First-principles data

the gas-phase dissociative ionization e⁻ + C2H6 → C2H5⁺ + H + 2 e⁻ (parent molecule: ethane) was studied in r²SCAN-D4//ωB97X-D3(BJ), where its thermodynamic threshold energy at 0 K equals 12.33 eV. Within B2GP-PLYP-D3(BJ)//ωB97X-D3(BJ), the dissociative (e,2e) ionization of gas-phase N(OH) to N⁺ and neutral OH (remark: not checked against measurements) is found to have a thermodynamic threshold energy at 0 K of 17.48 eV. the gas-phase dissociative electron attachment e⁻ + [AlMe2Cl]2 → AlMe2Cl⁻ + AlMe2Cl was studied in ωB97M-V//ωB97X-D3(BJ) (remark: not checked against measurements), where its thermodynamic threshold energy at 0 K equals 1.10 eV. the gas-phase dissociative electron attachment e⁻ + GeMe3(SiCl3) → GeMe3 + SiCl3⁻ was studied in r²SCAN-D4//ωB97X-D3(BJ) (remark: not checked against measurements), where its thermodynamic threshold energy at 0 K equals 0.43 eV. Within B2GP-PLYP-D3(BJ)//ωB97X-D3(BJ), the gas-phase dissociative ionization e⁻ + Ru(CO)(PMe3) → Ru(PMe3) + CO⁺ + 2 e⁻ (remark: not checked against measurements; a ground state's spin is unsure; spin-contaminated) is found to have a thermodynamic threshold energy at 0 K of 16.84 eV. Within r²SCAN-D4//ωB97X-D3(BJ), the gas-phase dissociative ionization e⁻ + ZnFBr → ZnBr⁺ + F + 2 e⁻ (remark: not checked against measurements) is found to have a thermodynamic threshold energy at 0 K of 13.97 eV. Within ωB97M-V//ωB97X-D3(BJ), the gas-phase ion-pair formation e⁻ + SiF2Cl2 → SiFCl2⁺ + F⁻ + e⁻ (remark: not checked against measurements) is found to have a thermodynamic threshold energy at 0 K of 11.49 eV. Within PBE0-D3(BJ)//ωB97X-D3(BJ), the gas-phase dissociative electron attachment e⁻ + TaOCl3 → TaOCl2⁻ + Cl (remark: not checked against measurements) is found to have a thermodynamic threshold energy at 0 K of 3.07 eV. the gas-phase dissociative electron attachment e⁻ + MeSH → CH3⁻ + SH (parent molecule: methanethiol) was studied in PBE0-D3(BJ)//ωB97X-D3(BJ) (remark: not checked against measurements), where its thermodynamic threshold energy at 0 K equals 3.18 eV. the reaction Ru(CO)2(PF3)(g) + e⁻ → Ru(CO)2⁻(g) + PF3(g) was studied in ωB97M-V//ωB97X-D3(BJ) (remark: not checked against measurements), where its thermodynamic threshold energy at 0 K equals 0.35 eV. Within PBE0-D3(BJ)//ωB97X-D3(BJ), the gas-phase dissociative ionization e⁻ + Rh(PMe3) → Rh + PMe3⁺ + 2 e⁻ (remark: not checked against measurements; a ground state's spin is unsure; an atom's spin-orbit lowering may be too small) is found to have a thermodynamic threshold energy at 0 K of 9.73 eV. the gas-phase dissociative ionization e⁻ + AlH2(SMe) → AlH(SMe) + H⁺ + 2 e⁻ was studied in PBE0-D3(BJ)//ωB97X-D3(BJ) (remark: not checked against measurements), where its thermodynamic threshold energy at 0 K equals 16.99 eV. the gas-phase ion-pair formation e⁻ + InH(NMe3) → InH⁻ + NMe3⁺ + e⁻ was studied in ωB97M-V//ωB97X-D3(BJ) (remark: not checked against measurements), where its thermodynamic threshold energy at 0 K equals 7.98 eV. Within PBE0-D3(BJ)//ωB97X-D3(BJ), Cl atom elimination from GeHCl2 upon gas-phase electron capture to leave the GeHCl⁻ anion (remark: not checked against measurements) is found to have a thermodynamic threshold energy at 0 K of 1.35 eV. the gas-phase ion-pair formation e⁻ + nBuSH → nBu⁺ (rearranged) + SH⁻ + e⁻ (parent molecule: 1-butanethiol) was studied in B2GP-PLYP-D3(BJ)//ωB97X-D3(BJ) (remark: not checked against measurements), where its thermodynamic threshold energy at 0 K equals 7.91 eV. Within r²SCAN-D4//ωB97X-D3(BJ), the gas-phase dissociative electron attachment e⁻ + AlH(NEt2) → AlH + NEt2⁻ (remark: not checked against measurements) is found to have a thermodynamic threshold energy at 0 K of 1.97 eV.